{"formula": "interstitial H near Si3N4-covered polar faces of Al0.25Ga0.75N", "case": "3.6 Å into the Al0.25Ga0.75N from interface 1, the metal face, (0001), of Al0.25Ga0.75N against Si3N4, bonded to 1 N at charge +1, bonded to 1 Al + 2 Ga at charge -1", "xc": "HSE06 hybrid DFT", "remark": "one site in one model; a metastable level; the H stays a proton, with its electrons on the stack's own atoms; its depth differs with its charge; this method missed its lab check", "transition level above valence band of Al0.25Ga0.75N (0/-1) [eV]": 2.47, "transition level below conduction band of Al0.25Ga0.75N (0/-1) [eV]": 1.25, "transition level above valence band of amorphous Si3N4 (0/-1) [eV]": 1.68, "transition level below conduction band of amorphous Si3N4 (0/-1) [eV]": 2.77}
{"formula": "interstitial H near the Al2O3/Al0.25Ga0.75N(0001) interface", "case": "1.2 Å into the amorphous Al2O3 from interface 1, the Ga face, (0001), of Al0.25Ga0.75N against Al2O3, bonded to 1 O at charge +1, bonded to 1 Al at charge -1", "xc": "HSE06 hybrid DFT", "remark": "one site in one model; a metastable level; the H stays a proton, with its electrons on the stack's own atoms; its depth differs with its charge; this method missed its lab check", "transition level above valence band of Al0.25Ga0.75N (0/-1) [eV]": 2.85, "transition level below conduction band of Al0.25Ga0.75N (0/-1) [eV]": 0.86, "transition level above valence band of amorphous Al2O3 (0/-1) [eV]": 3.17, "transition level below conduction band of amorphous Al2O3 (0/-1) [eV]": 2.27}